{"formula": "In3Ag2Co2Sb3", "sg": "#156", "case": "-3.6% uniaxial strain parallel to [1-100]", "xc": "r2SCAN+SOC", "remark": "doubtful", "E_strained − E_unstrained [meV atom⁻¹]": 5.088}
{"formula": "Ta2NbN3", "sg": "#174", "case": "under biaxial strain of +0.75% in the (0001) plane", "xc": "PET-OMat-S (machine-learned potential)", "E_strained − E_unstrained [meV atom⁻¹]": 2.515, "avg. in-plane stress (+ = tension) [GPa]": 4.601}